Simulation summary

## amorphous InGaZnO4 with a low mass density of 5.24 g cm⁻³, O atom (bonded to 1 In and 2 Ga at 1.85 to 2.30 Å), no defects, quench #8
HSE06 on r²SCAN geometries results
remark: such values missed their lab check; a learned potential made the glass
C_Q(¹⁷O): 5.55 MHz